Calculated properties

compound & symmetry & theory & remark & formation energy [eV per atom] \\
\hline
rhombohedral Br6Cu2W & No. 148 & rVV10 & - & -0.58 \\
NbAgCo2Ni2 & Imm2 & MACE-MPA-0 (machine-learned potential) & - & -0.05 \\
orthorhombic Al3AsInP3 & No. 25 & PET-OMAD-S (machine-learned potential) & - & -0.43 \\
tetragonal HfOSc2Ta & No. 123 & PBEsol & - & -1.11 \\
RuPd2NiGe2 & P-4m2 & PBEsol & - & -0.33 \\
tetragonal BaCuO2SeSr & No. 139 & OFR2 & - & -1.93 \\
tetragonal As2Ir2Sr & No. 139 & PET-OMAD-S (machine-learned potential) & - & -0.58 \\
triclinic BrCl5GaLuRb2 & No. 1 & PET-OMAD-S (machine-learned potential) & doubtful & -1.74 \\